We ran r²SCAN on rhombohedral Zr3N in R-3c and found that its shear modulus of elasticity is 69 GPa and its E is 178 GPa.
When ZrCoP in Pnma is calculated with r²SCAN, the shear modulus of elasticity is 123 GPa and the E is 309 GPa.
When tetragonal Pd4Fe in I4/m is calculated with r²SCAN, the shear modulus of elasticity is 54 GPa and the E is 147 GPa.
When monoclinic Sn2Zn2As3P in C2 is calculated with r2SCAN+rVV10, the shear modulus of elasticity is 38 GPa and the E is 95 GPa.
When tetragonal VHfGe in I4/mmm is calculated with PBEsol, the shear modulus of elasticity is 78 GPa and the E is 203 GPa.
We ran r2SCAN+rVV10 on ThTe in Pm-3m and found that its shear modulus of elasticity is 57.4 GPa and its E is 142 GPa.
When orthorhombic cobalt monoboride (CoB) in Pnma is calculated with r²SCAN, the shear modulus of elasticity is 165 GPa and the E is 424 GPa.
We ran r2SCAN+rVV10 on orthorhombic NbAgCs2S4 in Fddd and found that its shear modulus of elasticity is 8 GPa and its E is 20 GPa.
When orthorhombic GaFe2Y in Pmma is calculated with r²SCAN, the shear modulus of elasticity is 55 GPa and the E is 136 GPa.
When orthorhombic Zn7Ni5Y in Imm2 is calculated with r²SCAN, the shear modulus of elasticity is 55 GPa and the E is 145 GPa.
When TiW7 in P4/mmm is calculated with r²SCAN, the shear modulus of elasticity is 134 GPa and the E is 347 GPa.
When ilmenite-type LiAsO3 in R-3 is calculated with r²SCAN, the shear modulus of elasticity is 53 GPa and the E is 137 GPa.
When tetragonal Co7Fe3 in P4/mmm is calculated with r²SCAN, the shear modulus of elasticity is 114 GPa and the E is 288 GPa.
We ran r²SCAN on cubic GaRhLi2 in F-43m and found that its shear modulus of elasticity is 38 GPa and its E is 100 GPa.
We ran r²SCAN on tetragonal GaZnMn2 in I4/mmm and found that its shear modulus of elasticity is 56 GPa and its E is 140 GPa.
When TlTi2C MAX phase is calculated with r²SCAN, the shear modulus of elasticity is 97 GPa and the E is 234 GPa.
We ran r2SCAN+U on triclinic Ni3K4O6 in P1 and found that its shear modulus of elasticity is 18 GPa and its E is 48 GPa.
We ran r2SCAN+rVV10 on gamma-copper monobromide in F-43m and found that its shear modulus of elasticity is 11 GPa and its E is 30 GPa.
We ran r²SCAN on orthorhombic Co2LaH6 in Cmmm and found that its shear modulus of elasticity is 60 GPa and its E is 148 GPa.
When rhombohedral Co8H in R-3m is calculated with r²SCAN, the shear modulus of elasticity is 106 GPa and the E is 270 GPa.
We ran r2SCAN+rVV10 on trigonal Hg3AsBr3 in P-3m1 and found that its shear modulus of elasticity is 9.2 GPa and its E is 26 GPa.
When hexagonal MoZrN2 in P63/mmc is calculated with r²SCAN, the shear modulus of elasticity is 126 GPa and the E is 330 GPa.
We ran r²SCAN on monoclinic Zr4HfC4 in C2/m and found that its shear modulus of elasticity is 142 GPa and its E is 339 GPa.
When triclinic Si2C2H3Cl5 in P-1 is calculated with r²SCAN, the shear modulus of elasticity is 2 GPa and the E is 6 GPa.
We ran r²SCAN on Sr-gehlenite (Al2Sr2SiO7) in Cmm2 and found that its shear modulus of elasticity is 55 GPa and its E is 140 GPa.
We ran r²SCAN on aluminium nitride (AlN) and found that its shear modulus of elasticity is 133 GPa and its E is 329 GPa. In the lab, it shows a shear modulus of 130 GPa and a Young's modulus of 310 GPa (ceramic, 99.8% pure).
We ran r²SCAN on BiTi8O7 in Cmmm and found that its shear modulus of elasticity is 91 GPa and its E is 231 GPa.
When RuIr in P-6m2 is calculated with r²SCAN, the shear modulus of elasticity is 176.1 GPa and the E is 455 GPa.
We ran r²SCAN on rhombohedral CaNaBr3 in R-3 and found that its shear modulus of elasticity is 9 GPa and its E is 23 GPa.
We ran r2SCAN+U on rhombohedral KCr3S2O14H6 in R-3m and found that its shear modulus of elasticity is 43 GPa and its E is 104 GPa.
When orthorhombic Mg2GeSiN4 in Pmn21 is calculated with r2SCAN+rVV10, the shear modulus of elasticity is 92 GPa and the E is 234 GPa.
When L12 Ni3Fe is calculated with r²SCAN, the shear modulus of elasticity is 106 GPa and the E is 272 GPa.